aqueous cleavage of the Ge-O bond of GeH2(GeH3)-OH (a cluster model of germanium) by HF with H3O⁺, 3 extra explicit H2O, [preassociated etchant] = 1 M, associative mechanism / LC-ωPBE-D3(BJ)/SMD//B3LYP-D4 (remark: this method missed its lab check) / Gibbs free energy of the reactant complex relative to the separated reactants at 25 °C: 13.4 kJ mol⁻¹ / ΔG of the product complex vs. separated reactants (25 °C): 0.3 kJ mol⁻¹
reaction Ir(C2H4)2(acac)* + O* → Ir(CH3C(O)CC(CH3)O)(C2H4)2* + OH* on Ir(211) precovered with 7.7 O per nm², 1.82 nm² cell, acac: acetylacetonate / r2SCAN+rVV10//rev-vdW-DF2 (remark: the same calculation in rev-vdW-DF2 missed its lab check on clean surfaces' barriers; the barrier may be too high, as the path starts above the reactants' lowest state) / barrier height from the separately adsorbed reactants: 2.32 eV
monoclinic HfO2 [P21/c], nearest-neighbor Ta_Hf–Zr_Hf pair, Q = -1, S = 1, ~C1 / DD-PBE0 on HSE06 geometries / spin population summed over all Hf atoms: 0.17 electrons / spin population summed over all O atoms: 0.55 electrons / spin population summed over all Ta atoms: 1.22 electrons / spin population summed over all Zr atoms: 0.07 electrons
non-crystalline In–Ga–Zn oxide with [In]:[Ga]:[Zn] = 5:1:3, In atom (bonded to 6 O; 3.63 Å from the defect) at an O vacancy with one H 3.0 Å away (charge -1; as H on metal; the missing O was bonded to 1 Ga and 2 Zn; the metals nearest to the vacant site are Ga at 1.6 Å, Zn at 1.7 Å, Zn at 2.0 Å, Zn at 3.0 Å and Zn at 3.2 Å) / r²SCAN (remark: not checked against measurements; a learned potential made the glass; it may ionize in a larger cell; metals trap two of the electrons, and in HSE06 such forms are almost never as stable as charge +1; without the cell's charged background, about 0.2 eV higher per unit of positive charge; with the core hole its sign may differ) / In 1s XPS binding energy shift (initial-state approximation) referenced to the mean of all In sites in the defect-free film: -0.18 eV / initial-state chemical shift of the In 1s XPS binding energy from the same atom's defect-free value: -0.10 eV
short-circuited Mo(110)/wurtzite Al0.67Sc0.33N(0001)/Mo(110) capacitor, 8 cation planes thick, ordered alloy with zigzag chains of the rarer cation, bcc Mo strained to fit the film, abrupt single-domain model, with Al in place of the metal of the electrode's first plane at its top interface, polarized away from the top interface, planes counted from the interface that the polarization points away from / r2SCAN+rVV10 (remark: not checked against measurements; an electrode reconstructed) / layer-projected DOS at the Fermi energy, cation layer 7: 0.010 per eV per cation / layer-projected DOS at the Fermi energy, cation layer 8: 0.047 per eV per cation
non-crystalline In–Ga–Zn oxide with [In]:[Ga]:[Zn] = 4:1:1, In atom (with a share of the trapped electrons; neighbours O at 2.08, 2.18, 2.21 and 2.23 Å; nearest metal In at 2.99 Å; 1.88 Å from the defect) at an O vacancy with one H 4.0 Å away (charge -1; as H on metal; the missing O was bonded to 4 In; the metals nearest to the vacant site are In at 1.7 Å, In at 1.9 Å, In at 2.0 Å, Zn at 3.7 Å and Ga at 3.8 Å) / r²SCAN (remark: a learned potential made the glass; metals trap two of the electrons, and in HSE06 such forms are almost never as stable as charge +1) / s-electron gain inside the atomic sphere vs. the same atom with no defect: 0.07
gallium zinc oxide (amorphous, 1 Ga per 5 Zn), Zn atom (with a share of the trapped electrons; neighbours O at 1.89, 1.97 and 2.18 Å; nearest metal Zn at 2.40 Å; 2.2 Å from the defect) at an O vacancy holding one H (charge -1; as H on metal; the missing O was bonded to 1 Ga and 3 Zn; nearest metals Zn at 1.6 Å, Zn at 2.2 Å, Zn at 2.2 Å, Ga at 2.3 Å and Zn at 3.3 Å) / r2SCAN ΔSCF (remark: not checked against measurements; a learned potential made the glass; it may ionize in a larger cell; metals trap two of the electrons, and in HSE06 such forms are almost never as stable as charge +1; without the cell's charged background, about 0.2 eV higher per unit of positive charge) / XPS chemical shift ΔEb of the Zn 2p level relative to its mean in the defect-free film: -0.27 eV
non-crystalline In–Ga–Zn oxide with [In]:[Ga]:[Zn] = 1:3:2, O atom (bonded to 2 In and 1 Ga; 3.62 Å from the defect) at interstitial H (charge +1; as a hydroxyl; nearest metals Ga at 2.3 Å, Zn at 2.4 Å, Zn at 2.4 Å, Ga at 2.7 Å and Zn at 2.7 Å) / HSE06 on r2SCAN geometries (remark: such values missed their lab check; a learned potential made the glass) / C_Q(¹⁷O): 3.98 MHz